compound; system; theory; remark; shift of the top interface's electron barrier from the stoichiometric interface's [eV]
P4mm BaTiO3(001) slab between two RuO2-terminated SrRuO3(001) electrodes held at the same potential; 17 cation planes thick, ending in BaO, cubic perovskite SrRuO3 strained to fit the film, abrupt single-domain model, with Ca in place of all the outermost cations at its top interface, polarized toward the top interface; TASK on r2SCAN+rVV10 geometries; "not checked against measurements; sensitive to spin; sensitive to spin in the reference capacitor"; 0.05
short-circuited Ru(0001)/Pca2_1-Hf0.5Zr0.5O2(111)/Ru(0001) heterostructure; 6 cation planes thick, ordered alloy, hcp Ru strained to fit the film, abrupt single-domain model, polarization counted from cubic fluorite, with La in place of all the outermost cations and 1/2 O removed for each outermost cation at its top interface, polarized away from the top interface; LDA on r2SCAN+rVV10 geometries; not checked against measurements; 0.61
short-circuited W(110)/Pca2_1-Hf0.5Zr0.5O2(001)/W(110) heterostructure; 8 cation planes thick, ordered alloy, bcc W strained to fit the film, single domain, polarization counted from cubic fluorite, with Si in place of all the outermost cations at its top interface, polarized away from the top interface; RPBE on r2SCAN+rVV10 geometries; "not checked against measurements; an interface reacted"; 0.07
P4mm PbTiO3(001) slab between two SrO-terminated SrRuO3(001) electrodes held at the same potential; 17 cation planes thick, ending in TiO2, cubic perovskite SrRuO3 strained to fit the film, abrupt single-domain model, with Zr in place of all the outermost cations at its top interface, polarized toward the top interface; PBEsol on r2SCAN+rVV10 geometries; "not checked against measurements; sensitive to spin; a band edge is near the Fermi level in r2SCAN+rVV10, so carriers may spill into the film; sensitive to spin in the reference capacitor; carriers spilled into the film in r2SCAN+rVV10, so barriers and fields reflect a pinned band edge, not the interface in the reference capacitor"; 0.15
short-circuited Pt/PbTiO3/Pt heterostructure (tetragonal P4mm film, all layers (001)-oriented); 17 cation planes thick, ending in TiO2, fcc Pt strained to fit the film, abrupt single-domain model, with Nb in place of all the outermost cations at its top interface, polarized toward the top interface; r2SCAN+rVV10; not checked against measurements; 0.44
a shorted capacitor of polar (Pca21) Hf0.5Zr0.5O2 (001) between Mo(110) electrodes; 8 cation planes thick, ordered alloy, bcc Mo strained to fit the film, abrupt single-domain model, polarization counted from cubic fluorite, with 1/2 O added for each outermost cation at its top interface, polarized away from the top interface; TASK on r2SCAN+rVV10 geometries; not checked against measurements; -0.21
wurtzite Al0.67Sc0.33N(0001) thin-film capacitor with its top and bottom Pt(111) electrodes shorted together; 8 cation planes thick, ordered alloy with zigzag chains of the rarer cation, fcc Pt strained to fit the film, abrupt single-domain model, with Si in place of all the outermost cations at its top interface, polarized toward the top interface; PBEsol on r2SCAN+rVV10 geometries; "not checked against measurements; an electrode reconstructed"; 0.21
wurtzite Al0.67Sc0.33N(0001) thin-film capacitor with its top and bottom Al(111) electrodes shorted together; 8 cation planes thick, ordered alloy with zigzag chains of the rarer cation, fcc Al strained to fit the film, abrupt single-domain model, with 1/3 N added for each outermost cation at its top interface, polarized away from the top interface; TASK on r2SCAN+rVV10 geometries; "not checked against measurements; an electrode reconstructed; an electrode reconstructed in the reference capacitor"; -0.09